Simulation summary

We ran r2SCAN+rVV10 on Cs2KPaSe4 [P2/m] and found that its distance to the next valence band is 0.26 eV.

We ran r2SCAN+rVV10 on C7H16AgB11N4 [P-1] and found that its distance to the next valence band is 0.00 eV.

We ran r2SCAN meta-GGA on monoclinic RbHB$_{2}$P$_{2}$O$_{9}$ [P2$_{1}$/c] and found that its distance to the next valence band is 0.00 eV.

When monoclinic YS$_{2}$ [C2/m] is calculated with r2SCAN meta-GGA, the distance to the next valence band is 0.00 eV.

When monoclinic TlLuGeS$_{3}$ [P2$_{1}$/m] is calculated with r2SCAN+rVV10, the distance to the next valence band is 0.64 eV.

We ran r2SCAN meta-GGA on trigonal Na$_{2}$GePoO$_{6}$ [P$\bar{3}$1c] and found that its distance to the next valence band is 0.00 eV.

We ran r2SCAN+rVV10 on K4Ge(P2S6)2 [C2/c] and found that its distance to the next valence band is 0.00 eV.

We ran r2SCAN+rVV10 on orthorhombic Rb$_{2}$AgVS$_{4}$ [Fddd] and found that its distance to the next valence band is 0.00 eV.

We ran r2SCAN meta-GGA on tetragonal Mg$_{4}$P$_{2}$O [I4/mmm] and found that its distance to the next valence band is 0.04 eV.

When Cs3KBi2O5 [Cm] is calculated with r2SCAN+rVV10, the distance to the next valence band is 0.10 eV.

When Na3Dy3HfS8 [R-3m] is calculated with r2SCAN meta-GGA, the distance to the next valence band is 0.00 eV.

We ran r2SCAN+rVV10 on monoclinic SrSb$_{2}$S$_{4}$ [P2$_{1}$/c] and found that its distance to the next valence band is 0.00 eV.

When monoclinic Bi$_{3}$TiTaO$_{9}$ [P2$_{1}$] is calculated with r2SCAN meta-GGA, the distance to the next valence band is 0.17 eV.

When tetragonal PrBiCu$_{2}$O$_{2}$S$_{2}$ [P4mm] is calculated with r2SCAN meta-GGA, the distance to the next valence band is 0.00 eV.

We ran r2SCAN meta-GGA on Li4Zn(NH2)6 [C2221] and found that its distance to the next valence band is 0.00 eV.

We ran r2SCAN meta-GGA on rhombohedral Li$_{4}$Ta$_{3}$NbO$_{12}$ [R3] and found that its distance to the next valence band is 0.00 eV.

When tetragonal RbScSe$_{4}$ [P4/nbm] is calculated with r2SCAN+rVV10, the distance to the next valence band is 0.87 eV.

We ran r2SCAN meta-GGA on monoclinic Dy$_{2}$Hf$_{2}$Mo$_{7}$O$_{28}$ [C2/c] and found that its distance to the next valence band is 0.00 eV.

We ran r2SCAN meta-GGA on AuAlS2 [Cc] and found that its distance to the next valence band is 1.18 eV.

We ran r2SCAN meta-GGA on cubic BAs and found that its distance to the next valence band is 0.00 eV.

When chalcopyrite InAlAs$_{2}$ is calculated with r2SCAN+rVV10, the distance to the next valence band is 0.00 eV.

When tetragonal TlAgCaF$_{6}$ [P4$_{2}$nm] is calculated with r2SCAN meta-GGA, the distance to the next valence band is 0.00 eV.

When Sr2TeS [R-3m] is calculated with r2SCAN+rVV10, the distance to the next valence band is 0.00 eV.

When Zn2SiO4 [Pbca] is calculated with r2SCAN meta-GGA, the distance to the next valence band is 0.00 eV.